compound & symmetry & case & theory & remark & result & experiment \\
\hline
InScMgSi & Pmmm, #47 & - & HSE06 & - & bulk modulus 70 GPa & - \\
PdCo3Ni2 & P-6m2, #187 & -1.5% biaxial strain in the (11-20) plane & r2SCAN+rVV10 & - & volume 11.2 Å³/atom & - \\
CuNb & P4/mmm, #123 & - & PBEsol & - & elastic constant C13 145.6 GPa; elastic constant C33 260.1 GPa; elastic constant C44 114.5 GPa; Drude plasma energy (mean over directions) 7.594 eV; Drude plasma energy (in the basal plane) 8.453 eV; Drude plasma energy (along c) 5.486 eV & - \\
GaPdRuTi & I-4m2, #119 & - & PET-OMat-S (machine-learned potential) & - & formation energy -0.62 eV/atom & - \\
columbite titanium dioxide & - & +3.6% shear strain between [001] and [100] & r2SCAN & without LO-TO splitting & highest zone-center phonon frequency 822 cm-1 & unstrained TiO2 (rutile, P42/mnm): highest zone-centre phonon 826 cm⁻¹ (single crystal, B2g mode) \\
ZnNiRhZr & F-43m, #216 & - & MACE-MPA-0 (machine-learned potential) & - & formation energy -0.54 eV/atom & - \\
AuRh & I41/amd, #141 & - & WC & - & net magnetic moment 0.45 μB/atom & - \\
Ag4TeS7 & P1 & - & r2SCAN & - & volume 22.7 Å³/atom & - \\
W3V5 & Cmmm, #65 & - & AM05 & - & volume 13.9 Å³/atom & - \\
In2S (indium(I) sulfide) & Cmcm, #63 & - & optB86b-vdW & - & density of states within about 0.2 eV of the Fermi level 0.229 states/eV per atom & - \\
ZnMg3S2Te2 & R3m, #160 & - & r2SCAN & - & formation energy -1.18 eV/atom & - \\
Al3NiNb2 & R-3m, #166 & - & PBEsol & - & volume 14.6 Å³/atom & - \\
O3-nickel dioxide & - & - & optPBE-vdW & - & volume 10.4 Å³/atom & - \\
Cd3BeSe2Te2 & Pmm2, #25 & - & r2SCAN+rVV10 & - & formation energy -0.57 eV/atom & - \\
In2K2As2O & C2/m, #12 & - & PBEsol & - & elastic Debye temperature 222.9 K & - \\
Bi2ZrCu2 & P-3m1, #164 & - & LDA & - & density of states within about 0.2 eV of the Fermi level 0.389 states/eV per atom; shear modulus (Hill average) 15.86 GPa; Young's modulus (Hill average) 43.04 GPa; elastic constant C11 121.8 GPa; elastic constant C12 63.66 GPa; elastic constant C13 22.36 GPa & - \\